First-principles data

[HSE] MnZn in P4/mmm, on the lattice of MnAl: computed electronic band gap = 0.00 eV
[GLLB-SC] Ba3SSe2 in Immm (remark: doubtful): conduction-band effective mass = 0.45 mₑ